First-principles data

Task: estimate the PET-OMAD-S (machine-learned potential) result for Al5GaSn in P4/mmm, #123 (remark: without LO-TO splitting).
Answer: ω_max(Γ) 262 cm⁻¹

Q: What does DFT (PBEsol) give for AlIn2AuO6 in P-1 (remark: without LO-TO splitting)?
A: The ω_max(Γ) is 679 cm⁻¹.

Q: What does DFT (PBEsol) give for BaZn2P2 in P-3m1, #164 (remark: without LO-TO splitting)?
A: The ω_max(Γ) is 296 cm⁻¹.

Task: estimate the PET-OMAD-S (machine-learned potential) result for Mg3BN3 in P4/mmm, #123 (10 GPa) (remark: without LO-TO splitting).
Answer: ω_max(Γ) 1794 cm⁻¹

Task: estimate the DFT (r2SCAN) result for GaAl2B2P5 in R3m (remark: without LO-TO splitting).
Answer: ω_max(Γ) 760 cm⁻¹

Task: estimate the SevenNet-l3i5 (machine-learned potential) result for WGe2 in I4/mmm, #139 ((001)-plane biaxial strain: +1%) (remark: without LO-TO splitting).
Answer: ω_max(Γ) 259 cm⁻¹

Q: What does r2SCAN+rVV10 give for GeBi2SeTe3 in R3m, #160 ((11-20)-plane biaxial strain: +3.6%) (remark: without LO-TO splitting)?
A: The ω_max(Γ) is 180 cm⁻¹.

Task: estimate the DFT (PBEsol) result for CsAg2ScP2O8 in P-3m1, #164 (fixed CsK2ScP2O8 cell) (remark: without LO-TO splitting).
Answer: ω_max(Γ) 1068 cm⁻¹

Task: estimate the DFT (r2SCAN) result for Ba2RhPd in R3m (+2.25% uniaxial strain along [1-100]) (remark: without LO-TO splitting).
Answer: ω_max(Γ) 204 cm⁻¹

Q: What does PET-OMat-S (machine-learned potential) give for Ba4N2Se in Cmcm, #63 (remark: without LO-TO splitting)?
A: The ω_max(Γ) is 413 cm⁻¹.

Q: What does DFT (r2SCAN) give for PtTe5 in P2/m, #10 (remark: without LO-TO splitting)?
A: The ω_max(Γ) is 161 cm⁻¹.

Q: What does DFT (r2SCAN) give for MgAg2GeSe4 in I-4, #82 (uniaxial strain ε = +0.8% along [100]) (remark: without LO-TO splitting)?
A: The ω_max(Γ) is 281 cm⁻¹.

Q: What does DFT (PBEsol) give for Ag2PbGeS2Se2 in C2, #5 (remark: without LO-TO splitting)?
A: The ω_max(Γ) is 371 cm⁻¹.

Q: What does hybrid DFT (HSE06) give for Cd3HgTe4 in R3m, #160 (1 GPa) (remark: without LO-TO splitting)?
A: The ω_max(Γ) is 160 cm⁻¹.

Q: What does PET-OMat-S (machine-learned potential) give for Mg3Sc3Cu2 in P-62m, #189 (remark: without LO-TO splitting)?
A: The ω_max(Γ) is 287 cm⁻¹.

Task: estimate the r2SCAN+D3(BJ) result for ScSiTe3 in P-31m (remark: without LO-TO splitting).
Answer: ω_max(Γ) 520 cm⁻¹